DFT results

A Ga atom (bonded to 4 O; 2.42 Å from the defect) at interstitial H (charge -1; as a hydroxyl; nearest metals Zn at 2.1 Å, Ga at 2.4 Å, In at 2.5 Å, Zn at 2.6 Å and Zn at 2.7 Å) in amorphous InGaZnO4 was studied in HSE06 on r2SCAN geometries (remark: such values missed their lab check; a learned potential made the glass; metals trap two of the electrons, and in HSE06 such forms are almost never as stable as charge +1; includes a lasting rearrangement of the glass), where its ⁷¹Ga C_Q equals 12.4 MHz.

A Ga atom (bonded to 5 O; 3.69 Å from the defect) at interstitial H (charge +1; as a hydroxyl; nearest metals Ga at 2.4 Å, Ga at 2.6 Å, In at 2.6 Å, Ga at 2.8 Å and Ga at 2.9 Å) in amorphous InGaZnO_x (In/Ga/Zn molar ratio 1/4/1) was studied in HSE06 on r2SCAN geometries (remark: such values missed their lab check; a learned potential made the glass; includes a lasting rearrangement of the glass), where its ⁷¹Ga C_Q equals -21.7 MHz.